[DFT-LDA] Ge6Si5C in Pmm2: electronic density of states near the Fermi level (within about 0.4 eV) = 0.084 states/eV per atom